First-principles data

With optB88-vdW//rev-vdW-DF2, we obtain for AlH2Cl* → AlHCl* + H* over the clean Al-terminated D023-ZrAl3(110) surface (remark: the same calculation in rev-vdW-DF2 missed its lab check) an energy barrier for the surface reaction from the adsorbed initial state of 0.37 eV and an apparent activation energy relative to the gas-phase reactant of -1.72 eV.
Calculations on an O atom (bonded to 2 Si at 1.62 Å with an angle of 131°; 3.5 Å from the defect's centre; 2.0 Å into the amorphous SiO2 from the interface) at a Si dangling bond (backed by three Si) with added Cl (charge 0; 0.4 Å into the Si from the interface) in a stack of crystalline Si(001) with a nitrided SiO2 overlayer with hybrid DFT (HSE06) (remark: one small model of the interface) yield a ground-state IAO charge of O of -0.91 e.
With DFT (r2SCAN), we obtain for an O atom (bonded to 4 In; 3.85 Å from the defect) at interstitial H (charge +1; as a hydroxyl; nearest metals In at 2.5 Å, In at 2.6 Å, Zn at 2.6 Å, In at 2.7 Å and Zn at 2.7 Å) in amorphous mixed oxide of indium, gallium and zinc in the atomic proportions 5:1:3 (remark: such values missed their lab check; a learned potential made the glass) a ¹⁷O quadrupolar coupling constant C_Q of 1.91 MHz and an asymmetry η_Q of the quadrupole coupling tensor of 0.56.
Calculations on the reaction 5 MoOCl4(g) + 8 SiH3N(CH3)2(g) → Mo5Si3(s) + 5 SiCl4(g) + 3 CH3NCH2(g) + 5 HCN(g) + 5 CO(g) + 26 H2(g) with ωB97M(2) with measured sublimation enthalpies and rev-vdW-DF2's formation energy of the solid (remark: the same calculation in ωB97M-V missed its lab check) yield a ΔH(298 K) of reaction of -0.33 eV.
With DFT (r2SCAN), we obtain for P-segregated Cu(111)/wz-AlN(0001) coincidence interface, Al-terminated (most compressed Cu site, solute density 1/0.72 nm⁻², coincidence cell 13:9, twist 13.9°, ε(AlN) = -2.2%, -2.2%) (remark: not checked against measurements; an idealized interface, with no sites tried inside the AlN) a segregation energy ΔE_seg from a bulk Cu substitutional site (negative if bound) of -0.04 eV.
With r²SCAN+rVV10, we obtain for Si(OEt)4 adsorbed on fluorinated anatase TiO2(101), with 5.2 terminal F and 5.2 bridging F per nm² (coverage 0.86 per nm², intact) (remark: the gap nearly closes, so it's sensitive to the cell and method) a net atoms-in-molecules (Bader) charge on the adsorbate of 0.05 e and a VL shift upon adsorption of -0.20 eV.
Calculations on an O atom (of a hydroxyl; neighbours In at 2.12 Å (which has 5 O), In at 2.21 Å (6 O); H at 0.993 Å; 0.99 Å from the defect) at interstitial H (charge +1; as a hydroxyl; nearest metals In at 2.6 Å, In at 2.7 Å, In at 2.8 Å, In at 2.9 Å and In at 3.1 Å) in amorphous In-Zn oxide (In:Zn = 5:1) with HSE06 ΔSCF on r²SCAN geometries (remark: a learned potential made the glass; without the cell's charged background, about 0.2 eV higher per unit of positive charge) yield an O 1s core-level binding energy shift relative to the O average in the defect-free film of 1.24 eV.
With RPBE//rev-vdW-DF2, we obtain for AlHI* → AlI* + H* on Al/Cu-terminated θ-CuAl2(101) (remark: this method puts whole depositions too far uphill) a reaction energy relative to isolated adsorbed species, without coadsorbate interactions of -0.28 eV.
With HSE06 ΔSCF on r²SCAN geometries, we obtain for Co on Ge's site in rutile GeO2 (P42/mnm) (charge -1, atom: O with 2 Ge at 1.85 to 1.86 Å and 1 Co at 1.89 Å, 1.9 Å from the defect) (remark: such values missed their lab check) an O 1s BE shift vs. pristine crystal of -0.81 eV.
Calculations on an F atom (in a molecule with no bond to the surface; bonded to I; F-I 1.89 Å; one of 4 alike) of intact adsorbed IF5 on silanol-terminated SiO2 (α-cristobalite, (101) face) with 4.9 single ≡Si–OH sites per nm² (coverage = 0.61/nm2) with PBEsol ΔSCF on r²SCAN+rVV10 geometries (remark: its lab check passed, but had no case like this) yield a F 1s BE (vs. E_vac of the adsorbate-free surface, one-point calibration to experiment) of 691.55 eV.
Calculations on atomic F on the Mo/Si-terminated tetragonal MoSi2(110) surface (least tightly bound of 5 adsorbed F per cell (9.3 per nm²), on its energetically most favorable site, with the others kept on the surface) with rev-vdW-DF2 (remark: metastable, as a structure with a displaced host atom lies lower) yield a magnitude of the largest host-atom displacement from all F in the simulation cell of 0.80 angstrom and a host-lattice strain energy per cell due to all F atoms of 1.37 eV.
With r²SCAN+rVV10//rev-vdW-DF2, we obtain for the reaction cyclo[CH2CH2CH2CHCH2CH2CHCH]* → cod* + H* on Al/Cu-terminated η2-CuAl(001) (axes b < c < a) (cod: 1,5-cyclooctadiene) (remark: not checked against measurements) a reaction energy relative to isolated adsorbed species, without coadsorbate interactions of 0.54 eV.
Calculations on an In atom (bonded to 6 O; 3.93 Å from the defect) at an O vacancy (charge +2; the missing O was bonded to 2 Ga and 2 Zn; nearest metals Ga at 2.1 Å, Zn at 2.2 Å, Zn at 2.3 Å, Ga at 2.4 Å and In at 3.4 Å) in amorphous InGaZnO4 (cooled at 3 K/ps) with LAK on r²SCAN geometries (remark: such values missed their lab check, which had only other elements; a learned potential made the glass) yield a ¹¹⁵In nuclear quadrupole coupling constant (C_Q) of -146 MHz.
With hybrid DFT (HSE06), we obtain for Bi on Si's site in ZrSiO4 (I41/amd) (remark: this method missed its lab check on levels) a zero-phonon line for electron capture in charge state 0 of 3.58 eV, a relaxation energy E_rel (electron capture, initial charge 0) of 1.11 eV, an average vibrational quantum for electron capture by a centre of charge 0 of 78 meV, a lower bound on the electron–phonon coupling strength (Huang–Rhys S) for electron capture at defect charge 0 of 14.2, a classical barrier height E_b for radiationless electron capture at defect charge 0 of 1.38 eV and a photoluminescence peak energy for radiative recombination of a conduction-band electron with the defect in charge state 0 of 2.47 eV.
Calculations on a Pt-on-Ta substitution in CTa2 (P-3m1) (chemical-potential range limited by precipitation of the pure elements or by vacancies forming spontaneously, without other compounds as competing phases) with DFT (r2SCAN) (remark: not checked against measurements) yield a heat of solution of bulk platinum at the Ta-rich limit of 2.39 eV and a heat of solution of bulk platinum at the C-rich limit of 1.29 eV.
With hybrid DFT (HSE06), we obtain for a Cr-on-Al substitution in wurtzite AlN (P6_3mc) (charge 0, spin 3/2, about Cs symmetry, nucleus: Cr with 4 N at 1.95 to 1.98 Å, part of the defect and with the most spin) (remark: transition-metal guests' couplings missed their lab check; the orbital term is left out, and may be large) a Fermi contact hyperfine coupling of ⁵³Cr of 22.1 MHz and a b(⁵³Cr) (hyperfine convention A∥ = a_iso + 2b) of 4.48 MHz.